{"compound": "InMe3 adsorbed on GaN(0001), with three F for every four top Ga atoms", "system": "coverage 0.95 per nm², reacted: split into InC2H6 (on F and Ga) and CH3 (on Ga), 1 In-C bond opened", "method": "r2SCAN+rVV10", "remark": "the slab has an unscreened polarization field", "nonlocal correlation contribution to the adsorption energy (dispersion) [eV]": -0.46}